With mBJ, we obtain for LaVS4 (I41/a) a calculated minimum direct band gap of 1.096 eV.

Calculations on ZrSb₂O₆F₂ (P3̄m1, trigonal) with vdW-DF-C09 yield a calculated minimum direct band gap of 2.093 eV.

With HSE06@PBE, we obtain for Rb2AgBiBr6 (Fm-3m) (-2% uniaxial strain along [111]) a calculated minimum direct band gap of 3.202 eV.

With HSE06+D3, we obtain for CdClI (P21/m) (+3.6% uniaxial strain along [001]) an a-axis length of 6.790 Å, a b lattice parameter of 4.066 Å, a lattice parameter c of 7.204 Å, a D_calc of 4.614 g/cm³, a mean distance to the closest neighbouring atom of 2.783 Å and a minimum distance from Cd to its nearest neighbors of 2.687 Å.

With DFT-LDA, we obtain for MoRuCo (P6₃/mmc, hexagonal) (at the lattice parameters of TaRuCo) (remark: doubtful: the average over energy may be far from the value at the Fermi level itself, and can even change the other way) an average DOS within approximately ±0.2 eV of the Fermi level of 0.696 states/eV per atom.

With DFT (PBEsol), we obtain for Rh₃Ni (P6₃/mmc, hexagonal) (under 8 GPa pressure) an a-axis length of 5.237 Å, a lattice parameter c of 4.230 Å, a D_calc of 12.14 g/cm³, a mean distance to the closest neighbouring atom of 2.583 Å and an avg. NN distance at the Rh site (12 neighbors) of 2.611 Å.

Calculations on GaInPAs (Ima2) with HSE06 hybrid DFT yield a calculated bandgap of 1.09 eV.

Calculations on ScPd₈ (I4/mmm, tetragonal) with SevenNet-0 (machine-learned potential) (remark: without LO-TO splitting) yield a highest optical phonon frequency at Γ of 166 cm⁻¹.

Calculations on Nb₄Mo₃Ir₂ (P3̄m1, trigonal) with PET-OMat-S (machine-learned potential) yield an elastic constant C44 of 81.07 GPa, a Poisson's ratio from the Hill-averaged bulk and shear moduli of 0.346, a polycrystalline P-wave velocity of 5.363 km/s, a polycrystalline shear wave velocity of 2.604 km/s and a Debye temperature ΘD from the average sound velocity of 341.7 K.

Calculations on Pb₅CdSe₃Te₃ (P3m1, trigonal) with r2SCAN meta-GGA yield a calculated bandgap of 0.85 eV.

With DFT-LDA, we obtain for ScPb₂TaO₆ (P2₁/c, monoclinic) (under 6 GPa pressure) a calculated minimum direct band gap of 2.545 eV.

Calculations on Co4Pd3Ni3 (P3m1) with r2SCAN meta-GGA yield an average DOS within approximately ±0.2 eV of the Fermi level of 1.010 states/eV per atom, a spin polarization around the Fermi energy of -71.53 % and a largest single-site spin moment (m_max) of 2.131 Bohr magnetons.